DFT results

amorphous InGaZnO4 (cooled at 270 K/ps), O atom (neighbours Zn at 1.90 Å (which has 4 O), Zn at 1.95 Å (4 O), In at 2.09 Å (5 O), Zn at 2.09 Å (5 O); 3.29 Å from the defect) at an O vacancy (charge 0; the missing O was bonded to 1 In, 1 Ga and 1 Zn; nearest metals Ga at 1.6 Å, In at 2.4 Å, Zn at 2.5 Å, Zn at 2.8 Å and In at 3.0 Å) by r²SCAN with a full core hole (remark: such values missed their lab check; a learned potential made the glass; it may ionize in a larger cell) => shift of the onset of the O K-edge absorption (relative to the same atom without the defect) -0.43 eV, shift of the centroid of the O K-edge absorption (relative to the same atom without the defect) 0.10 eV
amorphous In-Zn oxide (In:Zn = 5:1), O atom (neighbours In at 2.08 Å (which has 5 O), In at 2.09 Å (5 O), Zn at 2.18 Å (5 O), In at 2.38 Å (5 O); 1.88 Å from the defect) at an O vacancy (charge +2; the missing O was bonded to 2 In and 1 Zn; nearest metals Zn at 2.3 Å, In at 2.3 Å, In at 2.5 Å, Zn at 3.0 Å and Zn at 3.1 Å) by LAK with a full core hole on r²SCAN geometries (remark: such values missed their lab check; a learned potential made the glass) => shift of the onset of the O K-edge absorption (relative to the same atom without the defect) 0.42 eV, shift of the centroid of the O K-edge absorption (relative to the same atom without the defect) -0.19 eV
amorphous In-Ga-Zn oxide (In:Ga:Zn = 2:1:3), O atom (of a hydroxyl; neighbours In at 2.16 Å (which has 6 O), In at 2.22 Å (5 O), Zn at 2.28 Å (5 O); H at 0.964 Å; 0.96 Å from the defect) at interstitial H (charge +1; as a hydroxyl; nearest metals In at 2.7 Å, In at 2.8 Å, Zn at 2.8 Å, Zn at 2.8 Å and Ga at 3.1 Å) by r²SCAN with a full core hole (remark: such values missed their lab check; a learned potential made the glass; includes a lasting rearrangement of the glass) => shift of the onset of the O K-edge absorption (relative to the same atom without the defect) 1.74 eV, shift of the centroid of the O K-edge absorption (relative to the same atom without the defect) 1.14 eV
amorphous In-Ga oxide (In:Ga = 1:2), O atom (neighbours Ga at 1.81 Å (which has 4 O), Ga at 1.89 Å (6 O), In at 2.03 Å (5 O); 2.52 Å from the defect) at an O vacancy (charge 0; the missing O was bonded to 2 In and 2 Ga; nearest metals Ga at 1.8 Å, In at 1.8 Å, Ga at 2.2 Å, In at 2.8 Å and Ga at 3.5 Å) by LAK with a full core hole on r²SCAN geometries (remark: such values missed their lab check; a learned potential made the glass; includes a lasting rearrangement of the glass) => shift of the onset of the O K-edge absorption (relative to the same atom without the defect) 0.00 eV, shift of the centroid of the O K-edge absorption (relative to the same atom without the defect) -0.07 eV